DFT results

[PBE] Al5N4As in I-4: electron band mass = 0.34 m_0
[PBE] lanthanum yttrium lutetium oxide La2YLuO6 in No. 6 (remark: doubtful): electron band mass = 1.69 m_0
[TPSS] beryllium zinc fluoride Be2ZnF6 in No. 21: electron band mass = 0.80 m_0
[vdW-DF-cx] HgZnSSe in No. 160: electron band mass = 0.04 m_0
[optB88-vdW] magnesium chromium oxide MgCrO4 in No. 63, [001] axis strained uniaxially by +2%: electron band mass = 2.64 m_0
[LDA] Ge2Si in No. 119, under biaxial strain of +2% in the (110) plane, other dimensions fixed (remark: doubtful): electron band mass = 0.26 m_0
[r2SCAN] lithium titanium tungsten oxide Li2TiWO6 in No. 83: electron band mass = 0.52 m_0
[PBEsol] SiGeP2O in P21: electron band mass = 0.36 m_0
[WC] CdBiO2Cl, nanosheet (remark: doubtful): electron band mass = 1.55 m_0
[MS2] gallium yttrium nitride GaY5N6 in No. 187: electron band mass = 0.35 m_0
[PBEsol] Sc2AsN in No. 8: electron band mass = 1.67 m_0
[PBEsol] KNa2AsO4 in No. 121, lattice fixed to that of KAg2AsO4: electron band mass = 0.44 m_0
[PBE+D3(BJ)] boehmite (HAlO2) in No. 36, biaxially strained by +1.6% in the (010) plane: electron band mass = 0.41 m_0
[revPBE] sodium bismuth sulfide NaBiS2 in No. 166: electron band mass = 0.25 m_0
[PBE] Na4SbNbAs4 in No. 23 (remark: doubtful): electron band mass = 1.11 m_0
[LDA] ordered In0.375Ga0.625Se, nanosheet, -2% in-plane biaxial strain: electron band mass = 0.17 m_0
[PBEsol] Ga2AlSbAs2 in No. 8, biaxially strained by -2% in the (001) plane: electron band mass = 0.05 m_0
[PBEsol] scandium lead niobium oxide ScPb2NbO6 in No. 25, [010] axis strained uniaxially by -0.8% (remark: doubtful): electron band mass = 0.87 m_0
[PBEsol] ordered Si0.5Ge0.5 in No. 15 (remark: doubtful): electron band mass = 0.26 m_0
[PBE+D3(BJ)] Ga4TeSe2S in No. 160, uniaxial strain ∥ [11-20]: -2.25%, transverse dimensions constant (remark: doubtful: the gap is so narrow that the bands may be inverted): electron band mass = 0.12 m_0
[LAK] ordered In0.6Ga0.4P in No. 119: electron band mass = 0.12 m_0
[GFN1-xTB (tight binding)] SnGeSi8C10 in No. 6, +1.8% shear deformation between [001] and [010]: electron band mass = 0.49 m_0
[r2SCAN+rVV10] strontium hafnium lead oxide Sr2HfPbO6 in No. 87: electron band mass = 0.41 m_0
[PBEsol] ordered ZnSe0.5Te0.5 in No. 156: electron band mass = 0.09 m_0